With r2SCAN, we obtain for AgCu6VMo5O24 in P1 a volume of 13.9 Å³ per atom.
Calculations on BaCd2O3 in #59 with r2SCAN yield a volume of 16.1 Å³ per atom.
With r2SCAN, we obtain for Sr2Ni4SnSb3 in #115 a volume of 20.5 Å³ per atom.
Calculations on CoSb3(PO4)6 in #1 with r²SCAN+U yield a volume of 13.0 Å³ per atom.